Calculated properties

| Formula | Symmetry | System | Functional | on-site force constant of O along the softest direction [eV/Å²] | Intermediate principal on-site spring constant k_mid of oxygen [eV/Å²] | on-site force constant of O along the stiffest direction [eV/Å²] |
|---|---|---|---|---|---|---|
| AlSb | F-43m | O on Sb's site, charge +1, O relaxed off the site | r²SCAN | 2.8 | 6.4 | 32.9 |